Relaxed structures from a DFT study of these cases:
- an O vacancy with added 2 H near the interface of SiO2 on the polar faces of GaN
- an O vacancy near the interface of SiO2 on the polar faces of GaN

They can include metastable forms and reference structures, such as a clean host or a free molecule. Learned potentials proposed many of the starting structures, and made any amorphous part.

A periodic cell (Ga79H8N75O72Si33, charge +2), relaxed in r2SCAN:
267
Lattice="11.4786 0 0 -0.4415 11.4701 0 0.483 -0.349 25.1699" pbc="T T T"
N 2.282 8.849 0.428
N 8.441 7.201 0.504
N 4.574 11.109 0.593
N 9.361 4.181 0.693
N 6.231 4.878 0.741
N 3.206 5.732 0.7
N 0.1 6.478 0.7
N 5.394 8.008 0.671
N 1.862 0.455 0.846
N 0.989 3.464 0.842
N 10.686 9.557 0.819
N 7.698 10.351 0.837
N 10.293 1.188 0.905
N 7.174 1.921 0.896
N 4.088 2.72 0.965
Ga 1.861 7.057 1.243
Ga 10.232 7.728 1.236
Ga 4.054 9.343 1.196
Ga 3.695 0.877 1.328
Ga 11.102 4.737 1.343
Ga 7.995 5.431 1.254
Ga 7.178 8.544 1.308
Ga 1.004 10.083 1.305
Ga 6.736 0.107 1.372
Ga 8.953 2.429 1.423
Ga 2.741 3.995 1.419
Ga 4.978 6.201 1.353
Ga 0.542 1.7 1.492
Ga 5.858 3.183 1.516
Ga 9.431 10.885 1.477
N 1.871 7.029 3.236
N 10.225 7.76 3.234
N 4.067 9.303 3.209
N 6.726 0.106 3.343
N 3.652 0.877 3.326
N 11.12 4.711 3.31
N 8.033 5.483 3.253
N 4.96 6.243 3.303
N 7.165 8.523 3.27
N 0.994 10.055 3.275
N 0.556 1.665 3.42
N 8.923 2.425 3.384
N 5.841 3.178 3.439
N 2.74 3.964 3.361
N 9.39 10.831 3.408
Ga 1.885 0.361 3.943
Ga 9.349 4.227 3.943
Ga 3.19 5.757 3.926
Ga 0.093 6.509 3.882
Ga 8.481 7.248 3.918
Ga 5.389 8.035 3.897
Ga 2.322 8.796 3.901
Ga 10.711 9.523 3.921
Ga 4.517 11.064 3.937
Ga 10.257 1.153 4.002
Ga 7.164 1.886 3.992
Ga 4.054 2.665 3.982
Ga 0.973 3.465 3.977
Ga 6.289 4.986 3.962
Ga 7.61 10.298 3.952
N 1.863 0.354 5.915
N 7.145 1.89 5.944
N 0.968 3.443 5.921
N 9.342 4.219 5.907
N 6.275 4.98 5.925
N 3.2 5.736 5.886
N 0.095 6.498 5.871
N 8.477 7.254 5.897
N 5.4 8.023 5.884
N 2.321 8.794 5.875
N 10.711 9.528 5.886
N 7.609 10.294 5.925
N 4.517 11.062 5.923
N 10.249 1.133 5.962
N 4.047 2.667 5.955
Ga 6.732 0.1 6.539
Ga 3.622 0.862 6.526
Ga 0.554 1.651 6.522
Ga 8.912 2.428 6.515
Ga 5.831 3.194 6.527
Ga 2.72 3.972 6.532
Ga 11.115 4.71 6.508
Ga 4.951 6.249 6.547
Ga 1.874 7.006 6.481
Ga 10.241 7.764 6.52
Ga 4.08 9.274 6.533
Ga 0.98 10.04 6.524
Ga 9.388 10.789 6.527
Ga 8.029 5.486 6.565
Ga 7.157 8.518 6.551
N 1.896 6.998 8.422
N 6.743 0.1 8.526
N 3.608 0.852 8.521
N 0.551 1.642 8.494
N 8.891 2.42 8.46
N 5.817 3.2 8.501
N 2.689 3.973 8.502
N 11.105 4.681 8.469
N 8.011 5.478 8.544
N 4.949 6.243 8.531
N 10.234 7.763 8.495
N 7.162 8.518 8.541
N 4.09 9.263 8.524
N 0.974 10.031 8.511
N 9.411 10.768 8.505
Ga 10.225 1.135 9.002
Ga 4.025 2.694 9.011
Ga 0.128 6.482 8.988
Ga 1.818 0.336 9.114
Ga 7.141 1.917 9.088
Ga 0.935 3.425 9.141
Ga 9.34 4.186 9.115
Ga 2.297 8.751 9.104
Ga 7.654 10.294 9.144
Ga 4.528 11.055 9.056
Ga 6.245 4.975 9.191
Ga 3.181 5.743 9.165
Ga 8.486 7.248 9.182
Ga 5.42 7.994 9.194
Ga 10.727 9.498 9.2
N 10.184 1.138 10.896
N 3.974 2.679 10.946
N 0.193 6.472 10.862
N 7.094 1.918 11.079
N 9.318 4.162 11.07
N 3.191 5.718 11.122
N 2.321 8.747 11.05
N 7.708 10.33 11.133
N 4.517 11.072 11.098
N 1.815 0.333 11.174
N 0.865 3.388 11.205
N 6.196 4.951 11.218
N 8.486 7.239 11.176
N 5.436 8.02 11.243
N 10.797 9.444 11.321
Ga 3.601 0.891 11.38
Ga 4.046 9.274 11.53
Ga 6.773 0.113 11.58
Ga 5.728 3.138 11.596
Ga 11.061 4.804 11.597
Ga 0.388 1.541 11.664
Ga 8.899 2.38 11.673
Ga 2.66 3.956 11.71
Ga 10.328 7.552 11.679
Ga 9.529 10.862 11.691
Ga 7.998 5.422 11.773
Ga 1.845 6.968 11.776
Ga 7.233 8.563 11.852
Ga 4.892 6.236 11.963
Ga 1.139 10 11.952
O 10.605 5.997 13.058
O 10.945 0.288 13.209
H 3.935 2.895 13.216
H 2.797 3.733 13.259
H 1.647 7.042 13.297
O 8.885 1.923 13.439
O 4.811 2.413 13.351
O 6.678 -0.121 13.463
O 2.221 10.111 13.519
O 8.147 5.3 13.57
O 7.341 8.953 13.651
O 4.841 6.309 13.794
H 6.192 0.529 14.015
Si 9.827 0.918 14.275
Si 9.573 5.568 14.257
Si 7.112 10.279 14.501
O 8.479 11.112 14.798
O 3.34 8.139 14.921
Si 4.962 2.514 15.038
O 10.097 4.243 15
Si 2.727 9.646 15.02
O 6.156 3.574 15.111
Si 4.01 6.673 15.137
O 2.833 5.533 15.298
O 9.629 6.845 15.257
O 5.296 0.995 15.461
O 10.592 1.697 15.464
O 3.526 2.974 15.536
O 0.988 3.553 15.67
O 6.017 10.191 15.685
Si 10.904 3.223 15.958
Si 2.458 4.128 16.007
Si 4.55 10.886 15.985
O 7.45 5.835 16.114
O 1.551 9.67 16.137
Si 6.878 4.325 16.357
Si 8.585 6.982 16.474
O 4.86 6.743 16.551
O 8.25 8.575 16.639
O 7.992 3.28 16.839
O 10.562 9.92 16.84
Si 0.585 9.65 17.442
O 10.446 3.362 17.516
O 5.703 4.456 17.465
Si 9.095 9.694 17.504
O 4.221 10.876 17.547
O 2.575 4.269 17.572
O 8.178 11.022 17.686
Si 5.332 5.977 17.935
O 9.196 6.542 17.9
Si 8.941 3.23 18.163
O 0.639 8.218 18.223
O 1.02 10.838 18.474
O 6.681 6.492 18.719
O 8.7 1.846 18.932
Si 8.088 0.352 19.022
Si 2.781 4.969 18.999
O 4.103 5.919 18.966
O 9.439 9.219 19.013
Si 4.943 -0.102 19.083
O 6.492 0.34 19.111
Si 8.22 6.039 19.108
O 8.474 4.431 19.152
O 4.075 1.245 19.314
O 1.496 5.889 19.293
Si 1.04 7.409 19.59
Si 1.262 -0.071 20.002
O 2.99 3.732 19.987
O 4.117 10.112 20.045
O 1.674 1.486 20.185
O 2.31 8.172 20.219
Si 3.158 2.164 20.304
Si 9.499 10.138 20.364
O 8.194 11.082 20.354
O 10.762 11.141 20.405
O 8.653 6.707 20.492
O 11.27 7.265 20.626
Si 2.926 9.47 20.962
O 1.764 10.595 21.035
Si 9.83 7.438 21.334
O 9.543 9.023 21.511
O 3.919 2.21 21.719
O 5.355 0.057 22.314
O 3.255 8.99 22.483
Si 4.817 1.475 22.825
O 9.71 6.787 22.838
O 5.734 8.954 23.386
O 4.925 4.483 23.479
O 11.058 4.573 23.53
O 2.322 5.024 23.542
O 1.141 7.626 23.47
O 6.026 2.236 23.603
O 9.753 2.22 23.612
O 8.36 4.428 23.621
O 6.974 6.559 23.634
O 1.107 1.19 23.725
O 7.776 -0.249 23.797
O 4.262 6.913 23.782
O 8.313 8.63 23.819
Si 2.279 8.701 23.771
O 9.902 10.65 23.829
Ga 5.591 10.692 23.758
Ga 0.758 5.884 23.906
Si 8.53 7.044 23.929
O 1.588 10.183 23.872
O 3.693 0.987 23.959
Si 9.781 3.761 24.034
Ga 6.6 4.008 23.957
Ga 10.841 0.893 24.096
Si 3.77 5.379 24.066
Si 5.729 7.552 24.064
Si 8.432 10.164 24.233
Si 2.285 0.261 24.252
H 7.623 1.542 25.039
H 1.481 3.056 24.988
H 11.115 9.333 24.972
H 4.666 2.4 25.121

A periodic cell (Ga79H8N75O72Si33, charge +2), relaxed in r2SCAN:
267
Lattice="11.4786 0 0 -0.4415 11.4701 0 0.483 -0.349 25.1699" pbc="T T T"
N 2.312 8.871 0.443
N 8.484 7.223 0.512
N 4.621 11.141 0.598
N 9.407 4.204 0.704
N 6.272 4.908 0.741
N 3.245 5.758 0.72
N 0.14 6.497 0.731
N 5.435 8.043 0.684
N 1.918 0.49 0.849
N 10.736 9.592 0.831
N 7.75 10.384 0.842
N 10.345 1.212 0.908
N 7.226 1.951 0.893
N 1.039 3.494 0.85
N 4.143 2.749 0.961
Ga 10.281 7.762 1.247
Ga 4.096 9.377 1.204
Ga 3.75 0.911 1.341
Ga 8.04 5.455 1.26
Ga 1.902 7.082 1.265
Ga 7.226 8.577 1.315
Ga 1.051 10.123 1.327
Ga 6.787 0.14 1.377
Ga 9.006 2.454 1.433
Ga 2.793 4.02 1.432
Ga 11.149 4.758 1.364
Ga 5.024 6.231 1.362
Ga 0.593 1.732 1.499
Ga 5.912 3.214 1.519
Ga 9.482 10.916 1.492
N 1.935 7.078 3.249
N 10.29 7.809 3.243
N 4.127 9.353 3.213
N 6.792 0.154 3.347
N 3.718 0.924 3.331
N 11.188 4.751 3.327
N 8.099 5.526 3.257
N 5.025 6.288 3.311
N 7.23 8.57 3.274
N 1.059 10.106 3.289
N 0.624 1.711 3.425
N 8.992 2.465 3.393
N 5.911 3.222 3.439
N 2.807 4.007 3.37
N 9.457 10.878 3.419
Ga 3.253 5.803 3.932
Ga 0.158 6.556 3.889
Ga 8.548 7.295 3.92
Ga 5.453 8.086 3.898
Ga 2.388 8.847 3.916
Ga 10.779 9.572 3.938
Ga 4.583 11.112 3.945
Ga 1.954 0.413 3.959
Ga 10.331 1.2 4.016
Ga 7.233 1.932 4.005
Ga 4.127 2.712 3.988
Ga 1.044 3.506 3.996
Ga 9.416 4.269 3.95
Ga 6.356 5.03 3.967
Ga 7.677 10.348 3.96
N 1.951 0.422 5.927
N 1.059 3.499 5.943
N 9.428 4.274 5.911
N 6.359 5.039 5.931
N 3.276 5.797 5.887
N 0.176 6.562 5.871
N 8.561 7.317 5.894
N 5.478 8.094 5.88
N 2.401 8.86 5.887
N 10.797 9.595 5.9
N 7.693 10.359 5.929
N 4.598 11.127 5.924
N 10.346 1.194 5.974
N 7.232 1.952 5.96
N 4.137 2.73 5.95
Ga 6.81 0.157 6.548
Ga 3.712 0.935 6.538
Ga 9.009 2.483 6.523
Ga 5.911 3.253 6.54
Ga 2.821 4.03 6.543
Ga 11.202 4.776 6.507
Ga 5.03 6.319 6.529
Ga 1.954 7.071 6.488
Ga 10.326 7.83 6.522
Ga 7.24 8.581 6.545
Ga 4.162 9.346 6.548
Ga 1.068 10.114 6.546
Ga 9.473 10.856 6.541
Ga 0.647 1.709 6.558
Ga 8.12 5.548 6.559
N 1.984 7.076 8.428
N 6.832 0.167 8.527
N 3.72 0.951 8.51
N 0.673 1.717 8.545
N 9.016 2.479 8.47
N 5.914 3.271 8.523
N 2.821 4.045 8.508
N 11.205 4.767 8.462
N 8.125 5.554 8.537
N 5.038 6.333 8.499
N 10.333 7.846 8.49
N 7.257 8.593 8.527
N 4.182 9.353 8.538
N 1.081 10.128 8.531
N 9.506 10.851 8.514
Ga 10.343 1.197 9.047
Ga 0.217 6.565 8.999
Ga 7.259 1.978 9.062
Ga 4.121 2.754 9.091
Ga 1.061 3.54 9.12
Ga 9.45 4.251 9.112
Ga 6.342 5.079 9.132
Ga 2.388 8.829 9.114
Ga 7.747 10.365 9.143
Ga 4.605 11.16 9.098
Ga 1.986 0.419 9.17
Ga 3.282 5.825 9.162
Ga 8.586 7.338 9.168
Ga 5.516 8.073 9.178
Ga 10.827 9.584 9.205
N 0.275 6.56 10.879
N 10.359 1.203 10.974
N 7.235 1.994 11.047
N 4.123 2.773 11.054
N 9.432 4.222 11.065
N 6.299 5.089 11.145
N 3.295 5.828 11.099
N 2.416 8.844 11.066
N 7.806 10.404 11.117
N 4.606 11.178 11.095
N 2.01 0.456 11.241
N 1.028 3.547 11.154
N 8.582 7.347 11.167
N 5.534 8.094 11.22
N 10.894 9.525 11.26
Ga 5.903 3.275 11.407
Ga 0.615 1.722 11.451
Ga 4.164 9.37 11.455
Ga 6.877 0.187 11.551
Ga 11.168 4.888 11.609
Ga 9.028 2.438 11.705
Ga 8.102 5.518 11.683
Ga 10.419 7.655 11.656
Ga 9.609 10.903 11.745
Ga 3.794 1.031 11.789
Ga 2.825 4.078 11.799
Ga 1.945 7.056 11.771
Ga 7.305 8.659 11.859
Ga 1.193 10.101 11.925
Ga 4.972 6.33 11.952
O 10.63 5.998 13.087
H 2.843 3.999 13.319
H 1.695 7.082 13.284
O 10.694 -0.086 13.406
O 6.601 -0.034 13.405
O 8.872 1.857 13.414
O 4.556 1.437 13.542
O 8.095 5.365 13.472
H 5.792 0.522 13.626
O 2.05 10.152 13.584
O 7.251 9.068 13.661
O 4.783 6.351 13.788
Si 9.513 5.547 14.201
Si 9.704 0.813 14.329
Si 6.928 10.392 14.492
Si 4.606 2.342 14.873
O 5.864 3.369 14.906
O 9.875 4.151 14.909
O 3.254 8.157 14.923
Si 2.514 9.598 15.028
O 8.199 11.227 15.011
Si 3.923 6.684 15.117
O 3.222 2.952 15.322
O 2.728 5.568 15.311
O 9.511 6.764 15.267
O 10.548 1.644 15.438
O 0.765 3.687 15.63
O 5.767 10.277 15.617
Si 10.723 3.195 15.892
Si 2.277 4.143 15.922
O 7.281 5.659 15.99
O 4.851 1.105 16.085
O 1.349 9.545 16.138
Si 4.293 10.734 16.093
Si 6.636 4.159 16.155
Si 8.398 6.811 16.427
O 4.759 6.745 16.54
O 7.713 3.106 16.722
O 8.031 8.391 16.651
O 10.365 9.754 16.838
H 4.656 1.43 16.988
O 5.458 4.347 17.257
O 10.191 3.314 17.428
Si 0.391 9.523 17.443
O 2.473 4.111 17.492
Si 8.894 9.509 17.489
O 4.073 10.554 17.657
O 7.957 10.817 17.684
O 9.015 6.34 17.841
Si 5.181 5.852 17.855
Si 8.691 3.09 18.042
O 0.51 8.104 18.235
O 0.843 10.728 18.451
O 6.523 6.312 18.672
O 8.518 1.691 18.805
Si 2.641 4.811 18.925
O 3.965 5.753 18.901
Si 7.926 0.203 18.991
O 9.268 9.065 19.003
O 6.328 0.213 19.114
O 8.221 4.245 19.081
Si 8.058 5.861 19.067
Si 4.364 11.182 19.144
O 3.934 1.093 19.207
O 1.355 5.735 19.212
Si 0.931 7.255 19.566
O 2.82 3.562 19.907
Si 1.114 -0.243 20.005
O 2.238 7.955 20.211
O 3.988 9.989 20.154
O 1.607 1.282 20.257
Si 3.065 2.017 20.27
Si 9.343 10.009 20.336
O 8.047 10.968 20.334
O 8.555 6.521 20.442
O 10.599 11.022 20.379
O 11.167 7.131 20.606
Si 2.781 9.271 20.978
O 1.554 10.324 21.005
Si 9.711 7.302 21.282
O 9.398 8.883 21.469
O 3.947 2.124 21.609
O 5.366 0.036 22.32
O 3.191 8.856 22.483
Si 4.846 1.476 22.783
O 9.644 6.718 22.808
O 5.734 8.969 23.386
O 6.067 2.251 23.522
O 4.923 4.463 23.506
O 11.082 4.594 23.537
O 9.795 2.231 23.623
O 8.381 4.416 23.638
O 2.341 5.076 23.555
O 1.064 7.676 23.558
O 1.145 1.211 23.727
O 6.988 6.569 23.655
O 7.819 -0.241 23.791
O 4.303 6.915 23.807
O 8.342 8.639 23.841
Si 2.259 8.703 23.817
Ga 5.633 10.71 23.767
O 9.945 10.658 23.813
O 3.721 1.059 23.94
Ga 0.769 5.906 23.938
Si 8.542 7.051 23.945
O 1.666 10.225 23.867
Si 9.812 3.772 24.046
Ga 6.618 4.013 23.952
Ga 10.882 0.902 24.101
Si 3.794 5.394 24.09
Si 5.755 7.575 24.081
Si 8.478 10.179 24.237
Si 2.336 0.302 24.259
H 7.687 1.572 25.036
H 1.528 3.091 24.996
H 11.163 9.363 24.983
H 4.701 2.426 25.115

A periodic cell (Ga79H8N75O72Si33, charge +2), relaxed in r2SCAN:
267
Lattice="11.4786 0 0 -0.4415 11.4701 0 0.483 -0.349 25.1699" pbc="T T T"
N 2.308 8.87 0.443
N 8.474 7.218 0.521
N 4.613 11.139 0.6
N 9.399 4.202 0.705
N 6.264 4.904 0.746
N 3.239 5.755 0.721
N 0.133 6.498 0.73
N 5.426 8.041 0.687
N 10.725 9.587 0.833
N 7.74 10.384 0.847
N 1.906 0.483 0.851
N 10.335 1.209 0.909
N 7.216 1.949 0.896
N 1.029 3.49 0.854
N 4.131 2.745 0.965
Ga 4.088 9.375 1.213
Ga 3.738 0.907 1.346
Ga 8.032 5.45 1.271
Ga 1.896 7.081 1.268
Ga 10.271 7.758 1.255
Ga 7.216 8.577 1.323
Ga 1.041 10.116 1.33
Ga 6.777 0.14 1.386
Ga 8.997 2.451 1.438
Ga 2.783 4.018 1.437
Ga 11.14 4.757 1.369
Ga 5.017 6.228 1.368
Ga 0.583 1.728 1.505
Ga 5.901 3.21 1.525
Ga 9.473 10.913 1.499
N 10.278 7.805 3.248
N 4.116 9.348 3.217
N 3.705 0.92 3.333
N 11.175 4.748 3.33
N 8.088 5.521 3.265
N 5.015 6.285 3.314
N 1.924 7.075 3.251
N 7.218 8.567 3.279
N 1.047 10.101 3.291
N 6.78 0.15 3.351
N 0.61 1.707 3.429
N 8.98 2.461 3.396
N 5.899 3.218 3.443
N 2.795 4.004 3.374
N 9.445 10.875 3.424
Ga 3.243 5.8 3.937
Ga 0.147 6.552 3.896
Ga 8.535 7.291 3.929
Ga 5.442 8.082 3.908
Ga 2.377 8.843 3.922
Ga 10.766 9.57 3.946
Ga 1.941 0.409 3.965
Ga 10.317 1.196 4.027
Ga 7.222 1.928 4.012
Ga 4.115 2.708 3.994
Ga 1.03 3.502 4
Ga 9.404 4.263 3.96
Ga 6.344 5.025 3.977
Ga 7.665 10.344 3.969
Ga 4.572 11.109 3.952
N 1.934 0.418 5.93
N 1.042 3.495 5.945
N 9.413 4.266 5.92
N 6.344 5.033 5.938
N 3.264 5.795 5.89
N 0.164 6.555 5.877
N 8.545 7.311 5.902
N 5.465 8.089 5.888
N 2.388 8.856 5.891
N 10.781 9.593 5.907
N 7.678 10.355 5.934
N 4.584 11.122 5.925
N 10.327 1.19 5.985
N 7.218 1.946 5.962
N 4.125 2.727 5.955
Ga 3.697 0.929 6.542
Ga 8.988 2.476 6.543
Ga 2.805 4.028 6.542
Ga 11.186 4.77 6.516
Ga 5.017 6.314 6.54
Ga 1.943 7.068 6.494
Ga 10.313 7.825 6.526
Ga 6.796 0.153 6.558
Ga 0.631 1.705 6.566
Ga 5.901 3.245 6.551
Ga 8.105 5.541 6.567
Ga 7.226 8.581 6.559
Ga 4.149 9.343 6.556
Ga 1.054 10.109 6.552
Ga 9.453 10.851 6.557
N 1.973 7.072 8.433
N 6.813 0.161 8.526
N 3.701 0.946 8.506
N 8.986 2.469 8.492
N 5.905 3.26 8.532
N 2.799 4.047 8.501
N 11.185 4.759 8.471
N 8.108 5.544 8.544
N 5.027 6.326 8.511
N 10.319 7.839 8.491
N 7.243 8.594 8.541
N 4.168 9.35 8.542
N 1.064 10.121 8.535
N 9.48 10.845 8.531
N 0.652 1.712 8.552
Ga 0.205 6.56 8.999
Ga 10.321 1.192 9.058
Ga 7.231 1.953 9.106
Ga 4.102 2.754 9.077
Ga 1.047 3.535 9.126
Ga 9.43 4.241 9.126
Ga 6.328 5.066 9.146
Ga 2.378 8.826 9.12
Ga 4.593 11.162 9.112
Ga 1.97 0.415 9.172
Ga 3.268 5.818 9.169
Ga 8.571 7.328 9.166
Ga 5.501 8.072 9.187
Ga 10.807 9.579 9.206
Ga 7.714 10.373 9.184
N 0.269 6.554 10.877
N 10.333 1.2 10.986
N 4.088 2.784 11.016
N 7.192 1.961 11.098
N 9.415 4.208 11.085
N 3.282 5.82 11.109
N 2.409 8.838 11.074
N 4.573 11.184 11.085
N 1.982 0.449 11.234
N 1.012 3.542 11.164
N 6.285 5.072 11.165
N 8.576 7.322 11.153
N 5.523 8.095 11.234
N 7.765 10.413 11.155
N 10.873 9.518 11.259
Ga 5.864 3.255 11.428
Ga 0.593 1.717 11.452
Ga 4.158 9.385 11.468
Ga 11.155 4.885 11.605
Ga 6.798 0.174 11.738
Ga 8.99 2.42 11.717
Ga 8.086 5.506 11.698
Ga 10.406 7.648 11.652
Ga 9.58 10.893 11.741
Ga 3.771 1.039 11.773
Ga 2.813 4.064 11.807
Ga 1.936 7.052 11.772
Ga 7.313 8.636 11.846
Ga 4.963 6.329 11.945
Ga 1.175 10.097 11.905
O 10.633 6.037 13.079
H 2.834 3.984 13.338
H 1.704 7.068 13.29
O 10.685 -0.095 13.403
O 4.419 1.576 13.444
O 8.828 1.822 13.43
O 8.111 5.375 13.496
O 6.013 11.174 13.485
O 2.012 10.116 13.588
O 7.439 8.918 13.684
O 4.792 6.385 13.793
Si 9.538 5.569 14.198
Si 9.691 0.793 14.325
Si 7.017 10.303 14.359
Si 4.668 2.334 14.794
O 5.901 3.4 14.865
O 9.954 4.167 14.873
O 3.227 8.133 14.982
Si 2.499 9.575 15.011
O 8.201 11.181 15.009
Si 3.937 6.665 15.129
O 2.811 5.493 15.347
O 9.537 6.774 15.289
O 10.525 1.63 15.439
O 3.354 2.868 15.51
O 0.841 3.583 15.578
O 5.896 9.995 15.7
O 5.215 1 15.858
Si 10.772 3.182 15.852
Si 2.336 4.064 15.956
O 7.307 5.67 16.001
Si 4.331 10.755 16.02
Si 6.643 4.177 16.128
O 1.4 9.615 16.183
Si 8.415 6.819 16.432
H 6.261 9.381 16.375
O 4.806 6.79 16.54
H 5.736 1.305 16.627
O 7.698 3.098 16.712
O 8.004 8.41 16.672
O 10.379 9.75 16.823
O 5.462 4.369 17.227
O 10.212 3.347 17.38
O 2.361 4.133 17.536
Si 0.404 9.546 17.462
Si 8.919 9.528 17.497
O 4.171 10.609 17.594
O 7.926 10.803 17.68
Si 5.189 5.862 17.848
O 9.025 6.388 17.859
Si 8.722 3.108 18.004
O 0.524 8.118 18.233
O 0.809 10.754 18.479
O 6.528 6.314 18.677
O 8.575 1.698 18.758
Si 2.627 4.832 18.948
O 3.955 5.77 18.867
Si 7.944 0.235 18.985
O 8.246 4.255 19.047
O 9.302 9.111 19.009
Si 4.818 -0.246 19.12
O 6.34 0.295 19.072
Si 8.066 5.87 19.071
O 3.9 1.076 19.252
O 1.364 5.769 19.29
Si 0.933 7.295 19.591
O 2.858 3.591 19.928
Si 1.12 -0.196 20.032
O 4.036 9.985 20.092
O 2.23 8.024 20.215
O 1.567 1.347 20.251
Si 3.051 2.038 20.29
O 8.059 11.003 20.324
Si 9.35 10.033 20.363
O 8.558 6.518 20.45
O 10.623 11.017 20.454
O 11.154 7.195 20.614
Si 2.823 9.323 20.973
O 1.639 10.424 21.005
Si 9.698 7.317 21.299
O 9.34 8.891 21.476
O 3.922 2.128 21.636
O 5.362 0.035 22.315
O 3.214 8.893 22.477
Si 4.835 1.471 22.793
O 9.638 6.726 22.817
O 5.734 8.967 23.387
O 6.054 2.249 23.528
O 4.926 4.473 23.502
O 11.073 4.6 23.536
O 1.096 7.66 23.53
O 9.795 2.233 23.618
O 8.375 4.414 23.636
O 2.34 5.059 23.558
O 1.139 1.2 23.723
O 6.979 6.568 23.658
O 7.809 -0.245 23.788
O 4.289 6.919 23.805
Si 2.274 8.702 23.81
Ga 5.622 10.708 23.773
O 9.932 10.658 23.81
O 3.718 1.037 23.949
Ga 0.772 5.9 23.942
O 8.336 8.637 23.855
O 1.654 10.214 23.867
Si 9.806 3.773 24.048
Ga 6.613 4.012 23.962
Si 8.532 7.049 23.958
Ga 10.875 0.9 24.105
Si 3.79 5.393 24.093
Si 5.746 7.573 24.085
Si 8.467 10.178 24.245
Si 2.325 0.29 24.262
H 7.678 1.568 25.039
H 1.52 3.088 25
H 11.153 9.36 24.986
H 4.691 2.422 25.119
